Computed values

| Crystal | Space group | Functional | Result |
|---|---|---|---|
| Mg5AuIn | P4/mmm | DFT-r2SCAN | average Bader volume of Mg 8.2 Å³; average Bader volume of Au 55.0 Å³; average Bader volume of In 55.4 Å³ |
| YAsSe | Pnma | DFT-r2SCAN | average Bader volume of Y 14.8 Å³; average Bader volume of As 23.8 Å³; average Bader volume of Se 28.8 Å³ |
| Cs2Ru(NO)(C2O4)Cl3 | P-1 | DFT-r2SCAN | average Bader volume of Cs 38.2 Å³; average Bader volume of Ru 12.0 Å³; average Bader volume of C 5.2 Å³; average Bader volume of O 16.9 Å³; average Bader volume of N 11.7 Å³; average Bader volume of Cl 32.3 Å³ |
| TlYbS2 | No. 166 | DFT-r2SCAN | average Bader volume of Tl 29.0 Å³; average Bader volume of Yb 14.6 Å³; average Bader volume of S 28.8 Å³ |
| GaCrF3 | No. 2 | r2SCAN+U+rVV10 | average Bader volume of Ga 22.5 Å³; average Bader volume of Cr 10.9 Å³; average Bader volume of F 13.6 Å³ |
| AuSnIrS3 | No. 63 | DFT-r2SCAN | average Bader volume of Au 27.9 Å³; average Bader volume of Sn 18.5 Å³; average Bader volume of Ir 15.8 Å³; average Bader volume of S 20.4 Å³ |
| Na3Pu2SbTe6 | No. 12 | r2SCAN+rVV10 | average Bader volume of Na 10.2 Å³; average Bader volume of Pu 23.4 Å³; average Bader volume of Sb 24.9 Å³; average Bader volume of Te 47.1 Å³ |
| TiMnCo2Ir2In2 | No. 115 | DFT-r2SCAN | average Bader volume of Ti 9.4 Å³; average Bader volume of Mn 11.0 Å³; average Bader volume of Co 13.2 Å³; average Bader volume of Ir 21.5 Å³; average Bader volume of In 14.5 Å³ |
| V6InGa | Pm-3 | DFT-r2SCAN | average Bader volume of V 13.3 Å³; average Bader volume of In 21.3 Å³; average Bader volume of Ga 18.8 Å³ |
| MgNiO2 | No. 141 | r2SCAN+U | average Bader volume of Mg 4.4 Å³; average Bader volume of Ni 8.5 Å³; average Bader volume of O 11.9 Å³ |
| C12H12FNO3 | No. 2 | r2SCAN+rVV10 | average Bader volume of C 9.2 Å³; average Bader volume of H 6.0 Å³; average Bader volume of O 15.5 Å³; average Bader volume of N 12.9 Å³; average Bader volume of F 16.2 Å³ |
| Ba2Pt6ZnGe | No. 12 | DFT-r2SCAN | average Bader volume of Ba 25.3 Å³; average Bader volume of Pt 23.2 Å³; average Bader volume of Zn 13.9 Å³; average Bader volume of Ge 14.8 Å³ |
| Zr4NiGa | I422 | DFT-r2SCAN | average Bader volume of Zr 19.0 Å³; average Bader volume of Ni 19.0 Å³; average Bader volume of Ga 20.8 Å³ |
| Ca4SiP | No. 141 | DFT-r2SCAN | average Bader volume of Ca 16.6 Å³; average Bader volume of Si 56.2 Å³; average Bader volume of P 47.5 Å³ |
| La4AgCu6S10 | P-1 | DFT-r2SCAN | average Bader volume of Ag 17.8 Å³; average Bader volume of La 20.5 Å³; average Bader volume of Cu 12.6 Å³; average Bader volume of S 23.7 Å³ |
| Sr2NiPtO6 | P21/c | r2SCAN+U | average Bader volume of Sr 15.5 Å³; average Bader volume of Ni 8.3 Å³; average Bader volume of Pt 11.0 Å³; average Bader volume of O 12.1 Å³ |
| CrPd4Au | C2/m | DFT-r2SCAN | average Bader volume of Cr 10.9 Å³; average Bader volume of Pd 15.8 Å³; average Bader volume of Au 17.5 Å³ |
| Mg2ZrZn | No. 99 | DFT-r2SCAN | average Bader volume of Mg 13.2 Å³; average Bader volume of Zr 27.1 Å³; average Bader volume of Zn 27.0 Å³ |
| ZrGeTe | No. 129 | DFT-r2SCAN | average Bader volume of Zr 15.0 Å³; average Bader volume of Ge 20.2 Å³; average Bader volume of Te 36.3 Å³ |
| Pd5InSi | No. 123 | DFT-r2SCAN | average Bader volume of Pd 16.9 Å³; average Bader volume of In 14.8 Å³; average Bader volume of Si 10.0 Å³ |
| K2TlInCl6 | No. 146 | r2SCAN+rVV10 | average Bader volume of K 22.1 Å³; average Bader volume of Tl 31.2 Å³; average Bader volume of In 13.6 Å³; average Bader volume of Cl 34.9 Å³ |
| BaSr2Y6O12 | No. 174 | DFT-r2SCAN | average Bader volume of Ba 23.8 Å³; average Bader volume of Sr 16.3 Å³; average Bader volume of Y 12.5 Å³; average Bader volume of O 15.3 Å³ |
| Tb7PtI12 | R-3 | r2SCAN+rVV10 | average Bader volume of Tb 18.7 Å³; average Bader volume of Pt 38.3 Å³; average Bader volume of I 46.5 Å³ |
| AgAu3Al | No. 14 | DFT-r2SCAN | average Bader volume of Ag 16.7 Å³; average Bader volume of Au 21.9 Å³; average Bader volume of Al 6.6 Å³ |
| Ca3Pt7Al2 | No. 166 | DFT-r2SCAN | average Bader volume of Ca 13.3 Å³; average Bader volume of Pt 24.0 Å³; average Bader volume of Al 5.5 Å³ |
| YTiMnGe2 | No. 119 | DFT-r2SCAN | average Bader volume of Y 16.1 Å³; average Bader volume of Ti 11.8 Å³; average Bader volume of Mn 15.9 Å³; average Bader volume of Ge 24.4 Å³ |
| antiperovskite Sc3PbB | - | DFT-r2SCAN | average Bader volume of Sc 12.3 Å³; average Bader volume of Pb 43.1 Å³; average Bader volume of B 21.8 Å³ |
| Pd3Bi2S2 | No. 12 | DFT-r2SCAN | average Bader volume of Pd 17.8 Å³; average Bader volume of Bi 25.4 Å³; average Bader volume of S 22.5 Å³ |
| LaZn2InAl | No. 119 | DFT-r2SCAN | average Bader volume of La 23.8 Å³; average Bader volume of Zn 20.1 Å³; average Bader volume of In 24.2 Å³; average Bader volume of Al 17.6 Å³ |
| Tl2ThTe3 | No. 12 | r2SCAN+rVV10 | average Bader volume of Tl 32.5 Å³; average Bader volume of Th 24.6 Å³; average Bader volume of Te 43.9 Å³ |
| C10H17N3O4 | P21 | r2SCAN+rVV10 | average Bader volume of C 7.1 Å³; average Bader volume of H 5.1 Å³; average Bader volume of O 17.6 Å³; average Bader volume of N 13.5 Å³ |
| Sr2SeS | No. 123 | r2SCAN+rVV10 | average Bader volume of Sr 19.2 Å³; average Bader volume of Se 39.6 Å³; average Bader volume of S 37.4 Å³ |